Simulation summary

SiH2Br2(a) → SiHBr2(a) + H(a) on the Si-terminated (10-12) face of NbSi2
functional: harmonic transition-state theory on rev-vdW-DF2
remark: this method missed its lab check on barriers; it probably has a faster way to split
log10 kb (s⁻¹ per site, unit coverages) at 300 °C: 9.5
log₁₀ of the surface reaction probability per collision from the gas phase at 300 °C: 0.0

gas-phase dissociative attachment (e + MoO2(NH2)2 → NH2⁻ + MoO2(NH2))
functional: B2GP-PLYP-D3(BJ)//ωB97X-D3(BJ)
remark: not checked against measurements
thermodynamic threshold (T = 0 K): 3.22 eV

wurtzite Al0.83Sc0.17N with In on 12.5% of the cation sites, stress-free, one quasi-random Al34Sc8In6N48 cell
functional: GGA-PBEsol
static dielectric constant in the c-plane, strain-clamped: 9.63
static relative permittivity εr along c at constant strain: 11.94

neutral Fe atom interacting with a neutral Ni atom in vacuum, lowest electronic state found, head-on collision, by centre-of-mass energy
functional: scalar-relativistic PBE0
remark: not checked against measurements
closest-approach distance at 1000 eV: 0.521 angstrom
closest-approach distance at 3000 eV: 0.3693 angstrom

F atom elimination from CH2FBr upon gas-phase electron capture to leave the CH2Br⁻ anion
functional: CCSD(T)//ωB97X-D3(BJ)
remark: not checked against measurements
thermodynamic threshold (T = 0 K): 3.74 eV

adsorbed CH3OH on Mo(111)
functional: RPBE//rev-vdW-DF2
remark: the same calculation in rev-vdW-DF2 missed its lab check
adsorption energy (negative values indicate binding): -0.39 eV
E_f [CH4(g)/H2O(g)/H2(g) reference]: 0.90 eV

a-InGaZnO4 at a low density of 5.53 g/cm³, Zn atom (bonded to 5 O; to 4 O without the defect; 2.62 Å from the defect) at interstitial H (charge +1; as a hydroxyl; nearest metals Ga at 2.4 Å, Ga at 2.6 Å, Zn at 2.6 Å, Zn at 2.9 Å and Ga at 3.0 Å)
functional: r²SCAN
remark: such values missed their lab check; a learned potential made the glass
C_Q (e²qQ/h) of ⁶⁷Zn: -27.5 MHz
EFG asymmetry parameter η: 0.41

clean tungsten (110) surface, reaction Mo(CO)6 → Mo(CO)5* + CO* at a full inhibitor layer of methanesulfonic acid (bound by MeSO3H → CH3SO3* + ½ H2; 6.1 per nm²), 1.48 nm² cell
functional: r2SCAN+rVV10
remark: not checked against measurements; from a constrained structure, not a true saddle
transition-state level, with the zero of energy at the separated reactants: 7.26 eV
Ea from the adsorbed state: 7.64 eV
TS energy on the inhibited surface relative to that on the uninhibited surface, each at its best site: 12.87 eV

amorphous Si3N4 with 4.3 NH2 and 4.3 NH per nm², reaction [C8H17O3P]H* + RuO4 → [C8H17O3P]ORuO2(OH)* at a full inhibitor layer of octylphosphonic acid (bound by OctPO3H2 + NH2* → PC8H18O3* + NH3; 4.3 per nm²), less one molecule per cell,, 1.16 nm² cell, gas at 10 Pa
functional: transition-state theory on optB88-vdW//r2SCAN+rVV10
remark: not checked against measurements; an unconfirmed saddle; its edge-sharing tetrahedra may be unusually reactive; one patch of a glass that a learned potential made; the reference layer relaxed to a lower form; the slab has a lower form; with estimated vibrations
log10(r_net / s⁻¹) per site at 150 °C, competing reactions neglected: -6.1
log10(r_net / s⁻¹) per site at 250 °C, competing reactions neglected: -4.8
log10(r_net / s⁻¹) per site at 350 °C, competing reactions neglected: -4.1

gaseous tBu-dad, name: 1,4-di-tert-butyl-1,4-diazabutadiene
functional: binary-encounter-Bethe (BEB) theory on Hartree-Fock orbitals with an ωB97M-V threshold
remark: not checked against measurements
total EI cross section (70 eV): 28.0 Å²
total EI cross section (100 eV): 27.6 Å²
total EI cross section (200 eV): 22.1 Å²
total EI cross section (500 eV): 13.0 Å²
total EI cross section (1000 eV): 7.92 Å²

unsupported 6-cation-layer HfO2 (100) slab cleaved from the centrosymmetric orthorhombic Pbcn phase, indexed on a 4.9 × 5.7 × 5.2 Å cell, with 1 × (O replaced by 2 F) on each face per 30 Å² cell
functional: r2SCAN+rVV10
remark: not checked against measurements
average bond distance of surface fluorine coordinated by 1 cation: 1.93 angstrom
average Bader charge of surface F bonded to 1 cation: -0.72 e
average surface M–F_2c bond length: 2.09 angstrom
mean Bader charge of 2-coordinate fluorine at the surface: -0.74 e
average surface M–O_2c bond length: 1.95 angstrom
mean Bader charge of 2-coordinate oxygen at the surface: -1.20 e

GaCl adsorbed on bare Cu(111), coverage 1.14 per nm², intact
functional: r2SCAN+rVV10
slab deformation energy: 0.02 eV
deformation energy of the adsorbate: 0.04 eV
interaction energy of adsorbate and substrate frozen in their adsorbed geometries: -1.94 eV
nonlocal dispersion contribution to the adsorption energy: -0.25 eV
ΔZPE of adsorption: 0.03 eV
highest adsorbate harmonic frequency: 431 cm⁻¹